Calculated properties

compound & case & functional & remark & result \\
\hline
monoclinic HfO2(-111) after fluorination to a coverage of 18.3 F/nm² & recoil ejection of O from the surface, initial kinetic energy 14.48 eV on the O atom 1.84 Å beneath the highest atom (O-Hf bonds to the surface: 3), velocity 50° from the outward normal at a random open azimuth, 1.31 nm² cell, 0 K, one trajectory & r2SCAN molecular dynamics & - & net upward shift of the oxygen atom 70.88 fs into the trajectory 3.58 Å; net upward shift of the oxygen atom 85.28 fs into the trajectory 4.08 Å \\
amorphous InGaZnO4 with no surface termination & recoil ejection of O from the surface, O launched straight out along the surface normal, E_recoil = 8.014 eV, 1×O-Zn + 2×O-Ga bonds, 0.90 Å under the highest atom, A = 1.16 nm², T = 0 K, one run & r2SCAN molecular dynamics & a learned potential made the glass & net upward shift of the oxygen atom 5.57 fs into the trajectory 0.54 Å; net upward shift of the oxygen atom 11.88 fs into the trajectory 1.07 Å; net upward shift of the oxygen atom 18.79 fs into the trajectory 1.50 Å; net upward shift of the oxygen atom 31.23 fs into the trajectory 2.02 Å; net upward shift of the oxygen atom 47.81 fs into the trajectory 2.54 Å; net upward shift of the oxygen atom 68.81 fs into the trajectory 3.07 Å \\
rearranged form of fluorinated β-Ga2O3(010), with terminal F and bridging F & recoil ejection of O from the surface, kick 50° from the outward normal at a random open azimuth to the O atom, which has 3 O-Ga bonds to the surface and lies 1.75 Å below the highest atom, 1.37 nm² cell at 0 K, one trajectory after a recoil of 12.45 eV & r2SCAN molecular dynamics & - & net upward shift of the oxygen atom 82.7 fs into the trajectory 3.52 Å \\